Calculated properties

Calculations on Zr2SrBaSe6 in P-6m2 with PBEsol yield an electronic DOS in a window of about ±0.2 eV centered on the Fermi energy of 0.238 states/eV per atom.

Calculations on a two-dimensional crystal of ReMoSe3S (+2.4% uniaxial strain along a shortest lattice vector) with MS2 yield an electronic DOS in a window of about ±0.2 eV centered on the Fermi energy of 0.524 states/eV per atom.

With AM05, we obtain for Mg3B5C in Amm2 (-1.2% biaxial strain in the (010) plane) an electronic DOS in a window of about ±0.2 eV centered on the Fermi energy of 0.153 states/eV per atom.

Calculations on ZnLaSbSe in P4/nmm with LDA (remark: doubtful) yield an electronic DOS in a window of about ±0.2 eV centered on the Fermi energy of 0.191 states/eV per atom.

With LDA, we obtain for ReSTe in P-6m2 an electronic DOS in a window of about ±0.2 eV centered on the Fermi energy of 0.886 states/eV per atom.

Calculations on NiPt2Ru in P4/mmm (-1.2% uniaxial strain along [110]) with PBE yield an electronic DOS in a window of about ±0.2 eV centered on the Fermi energy of 1.613 states/eV per atom, a strain energy of 2.379 meV atom⁻¹ and a longitudinal stress in uniaxial tension (+) or compression (−) of -4.605 GPa.

With LDA, we obtain for RuZrSi in P-62m an electronic DOS in a window of about ±0.2 eV centered on the Fermi energy of 0.442 states/eV per atom.

Calculations on FeMgO2 in P4/mmm with LDA yield an electronic DOS in a window of about ±0.2 eV centered on the Fermi energy of 0.483 states/eV per atom, an avg. Fermi velocity vF of 3.678 10⁵ m/s, a spin polarization ratio near the Fermi energy of -59.72 % and a max. atomic spin moment ms of 2.349 μB.

With revPBE, we obtain for Ti2Hf3N5 in R-3m an electronic DOS in a window of about ±0.2 eV centered on the Fermi energy of 0.383 states/eV per atom.

With PBE, we obtain for Nb2CSi in Pmmn (at 16 GPa) an electronic DOS in a window of about ±0.2 eV centered on the Fermi energy of 0.566 states/eV per atom.

With PBEsol, we obtain for AuCuIn2Sn4 in P-3m1 (-2.4% biaxial strain in the (10-10) plane, other dimensions held) an electronic DOS in a window of about ±0.2 eV centered on the Fermi energy of 0.355 states/eV per atom, a strain energy of 11.76 meV atom⁻¹ and an average in-plane stress (tensile positive) of -3.294 GPa.

With PBEsol, we obtain for a sheet of Mn2P2S3Te3 (+1% biaxial strain in its plane) an electronic DOS in a window of about ±0.2 eV centered on the Fermi energy of 0.387 states/eV per atom, a spin polarization ratio near the Fermi energy of 51.07 %, a max. atomic spin moment ms of 3.799 μB, a strain energy of 1.303 meV atom⁻¹ and an avg. in-plane σ2D (tension > 0) of 0.755 N/m.

Calculations on NiPtSi2 in P4mm with PBE yield an electronic DOS in a window of about ±0.2 eV centered on the Fermi energy of 0.244 states/eV per atom and an avg. Fermi velocity vF of 5.811 10⁵ m/s.

Calculations on NiCoMo2Si2 in R-3m (+1% biaxial strain in the (0001) plane) with optB88-vdW yield an electronic DOS in a window of about ±0.2 eV centered on the Fermi energy of 0.610 states/eV per atom.

Calculations on B11 TiAg in P4/nmm (+1.6% biaxial strain in the (110) plane, other dimensions held) with r²SCAN yield an electronic DOS in a window of about ±0.2 eV centered on the Fermi energy of 0.420 states/eV per atom, an avg. Fermi velocity vF of 4.242 10⁵ m/s, a strain energy of 5.666 meV atom⁻¹ and an average in-plane stress (tensile positive) of 3.567 GPa.

With SCAN, we obtain for AlRhLi2 in F-43m (+2.4% uniaxial strain along [110]) an electronic DOS in a window of about ±0.2 eV centered on the Fermi energy of 0.316 states/eV per atom and an avg. Fermi velocity vF of 8.056 10⁵ m/s.